Simulation summary

MnVAs in P4/nmm, tetragonal | r²SCAN | imaginary part of the interband dielectric function at 3 eV 11 | imaginary part of the interband dielectric function at 5 eV 10
BiAuIn4Se8 in R3m | r²SCAN+rVV10 | 11 component of the elastic stiffness tensor in Voigt notation 87.4 GPa | 12 component of the elastic stiffness tensor in Voigt notation 50.4 GPa | 13 component of the elastic stiffness tensor in Voigt notation 50.2 GPa | 33 component of the elastic stiffness tensor in Voigt notation 90.7 GPa | 44 component of the elastic stiffness tensor in Voigt notation 12.4 GPa | 14 component of the elastic stiffness tensor in Voigt notation 8.6 GPa
HgAgNaCl4 in Imma, orthorhombic | r²SCAN+rVV10 | me* 0.35 mₑ
InPt5Si in P4/mmm, tetragonal | r²SCAN | bulk resistivity times mean free path along the axis where the product is largest 15.9 ×10⁻¹⁶ Ω m²